Calculated properties

Compound  Case  Functional  Remark  log10 of the first-order rate constant for reaction of the adsorbed species, in s⁻¹, at 250 °C
amorphous SiO2 surface bearing 4.1 OH groups per nm²  reaction Si(OH)(OtBu)3 → C12H27O4Si* + H* (by O-H scission; Si(OH)(OtBu)3 = tris(tert-butoxy)(hydroxy)silane) at a full inhibitor layer of (dimethylamino)trimethylsilane (bound by SiMe3(NMe2) + H* → SiC3H9* + C2H7N; 2.8 per nm²), less one molecule per cell,, lateral cell area 1.45 nm², under 10 Pa of gas  transition-state theory on HSE06-D3(BJ)//r2SCAN+rVV10  not checked against measurements; one patch of a glass that a learned potential made; the slab has a lower form; with estimated vibrations  -4.7